An As substitutional on Nb (As(Nb)) (7-fold site) in Nb5Te4 in I4/m (1 in 15) was studied in r2SCAN (remark: doubtful: the cells may differ in a second way, such as a distortion that only some of them made, so their differences needn't come from the stated change), where its substitutional energy equals 0.1 eV.
Within PBEsol, a CaCuAl(100) slab in I4/mmm (4.3 Å film) is found to have an avg. NN distance rNN of 2.574 Å, a distance between the top and bottom atomic planes of the slab of 2.265 Å and a smallest interatomic separation of 2.358 Å.
A neutral C-on-As antisite (C(As)) in Ti4C2AsP in P-6m2 (32-atom cell, from the pure elements) was studied in optPBE-vdW (remark: doubtful: it includes the strain energy of another functional's geometry), where its formation energy E_f equals 2.4 eV.
The (0001) surface of Au4Zn in R-3m (11.4 Å film) was studied in r²SCAN+D4, where its density of electronic states g(E) within roughly 0.2 eV on either side of the Fermi level equals 0.257 states/eV per atom.
a PtPS(001) slab in P2_13 (11.6 Å film) was studied in TM, where its conduction band minimum below the vacuum level equals 5.1 eV.
a HfTi2Ga2(100) slab in P4/mbm (3.6 Å film) was studied in WC, where its density of electronic states g(E) within roughly 0.2 eV on either side of the Fermi level equals 1.446 states/eV per atom.
monoclinic In2Ge2O7 was studied in HSE06, where its calculated largest energy gap near the Fermi level equals 3.888 eV and its calculated HOMO-LUMO gap equals 3.888 eV. Measurements on In2Ge2O7 (C2/m) find a band gap of 4.43 eV.
Cu substituting for Mn in MnSnF6 in P-1 (1 in 4) was studied in DD-RSH-CAM, where its calculated largest energy gap near the Fermi level equals 8.499 eV, its calculated HOMO-LUMO gap equals 8.499 eV, its total magnetization of the cell equals 4 μB and its maximum local spin moment equals 4.565 μB.
Within HSE06, the neutral Al vacancy (V(Al)) (next to 1 P and 3 Sb) in GaAl4PSb4 in Cm (30-atom cell, from the pure elements) (remark: doubtful: it includes the strain energy of another functional's geometry) is found to have a formation energy E_f of 3.8 eV.
The (11-20) surface of LaZnPS in R-3m (4.3 Å film) was studied in r2SCAN, where its γ_surf equals 0.5 J m-2.
A Mg substitutional on Si (Mg(Si)) in CoNiSi in Pnma (1 in 8) was studied in r2SCAN (remark: doubtful), where its total magnetization of the cell equals 9.343 μB and its maximum local spin moment equals 1.160 μB.
Within SCAN+rVV10, a neutral Li interstitial in MgZn4Se4Te in Cm (30-atom cell) is found to have a calculated largest energy gap near the Fermi level of 1.645 eV and a calculated HOMO-LUMO gap of 0.000 eV.